Task: estimate the r2SCAN result for the beta-Sn [1-10](334) STGB (remark: not checked against measurements; r2SCAN puts another bulk phase lower; a lower structure may exist; the work of separation may be too high; the boundary is a wide layer).
Answer: work of separation per unit area 0.75 J m⁻²

Q: What does RPBE give for a 2-atom Au cluster on θ-TaN(0001), with a full layer of NH in the places of the next N (lowest form found, unreacted with the surface) (remark: the same calculation in r2SCAN+rVV10 missed its lab check; an idealized termination)?
A: The average adatom–adatom binding energy per atom of the cluster, isolated-adatom reference (positive = attractive) is 0.47 eV, the E_detach (one atom to an isolated adatom) is 0.94 eV, the formation energy per atom with respect to bulk metal is 1.22 eV and the average binding energy per atom of the supported cluster, free-atom reference (positive = bound) is 1.24 eV.

Q: What does r2SCAN+rVV10 give for the etch step CF3I(g) → CF3 (on 1 O) + I (on 2 Zn) (CF3I breaking its C-I bond) on amorphous InGaZnO4 (bare surface) (lateral cell size: 1.16 nm²) (remark: one patch of a glass that a learned potential made; charges from the smooth valence density)?
A: The overall Bader (AIM) charge on the atoms of gas-phase origin at the TS geometry is 0.04 e and the sum of the Bader charges of the atoms from the gas phase (products adsorbed) is 0.11 e.

Q: What does PBE0-D3(BJ)//ωB97X-D3(BJ) give for the gas-phase dissociative ionization e⁻ + InMe(SH) → In(SH) + CH3⁺ + 2 e⁻ (remark: not checked against measurements)?
A: The 0 K thermochemical limit for the reaction is 10.85 eV.

Task: estimate the scalar-relativistic ωB97M-V result for a two-atom system of uncharged P and Sb in free space (head-on approach along the lowest potential curve found, at the stated c.m. energy) (remark: not checked against measurements).
Answer: closest-approach distance at 1 eV 1.750 Å, closest-approach distance at 3 eV 1.689 Å, closest-approach distance at 10 eV 1.552 Å, closest-approach distance at 30 eV 1.345 Å, closest-approach distance at 100 eV 1.054 Å and closest-approach distance at 300 eV 0.806 Å

Task: estimate the r2SCAN + T-matrix and Boltzmann transport result for substitutional hydrogen on the nitrogen site (HN) in wurtzite indium nitride (No. 186) (+2 charge state, excluding phonon scattering by free carriers, isotropic average) (remark: this method missed its lab check on dopants that give free carriers; the defect's scattering is probably a little low; rough, as an atom is too loosely held to be harmonic).
Answer: lattice thermal conductivity at 300 K for a defect concentration of 1 × 10¹⁷ cm⁻³ 117 W m⁻¹ K⁻¹, lattice thermal conductivity κL (300 K, 1e18 defects/cm³) 112 W m⁻¹ K⁻¹, κ_lat(300 K) at a defect concentration of 1×10¹⁹ cm⁻³ 85.5 W m⁻¹ K⁻¹, lattice thermal conductivity κL (300 K, 1e20 defects/cm³) 39.0 W m⁻¹ K⁻¹ and lattice thermal conductivity κL (300 K, 1e21 defects/cm³) 12.9 W m⁻¹ K⁻¹

Task: estimate the RPBE on rescaled rev-vdW-DF2 geometries result for one gallium atom incorporated on the aluminum sublattice of CoAl at 4.1 Å below the Al/Co-terminated (110) face (remark: the same calculation in rev-vdW-DF2 missed its lab check on pure metals).
Answer: substitution energy of Ga for Al (Ga referenced to gas-phase GaH3 minus 3/2 H2, Al to solid Al) -0.48 eV

Q: What does transition-state theory on rev-vdW-DF2//r2SCAN+rVV10 give for the reaction N-H* + HfCp(NMe2)3 → N-Hf(NMe2)3* + CpH (HfCp(NMe2)3 = (cyclopentadienyl)tris(dimethylamido)hafnium) on NH2/NH3-terminated AlN(0001), with NH2 on 3/4 and NH3 on 1/4 of the topmost Al atoms (surface cell area 1.00 nm², p = 10 Pa) (remark: this method missed its lab check on sticking probabilities; a lower path may exist; the polar slab has an unscreened field; with estimated vibrations)?
A: The log k (base 10, k in s⁻¹) for the surface reaction from the adsorbed state at 250 °C is -18.3.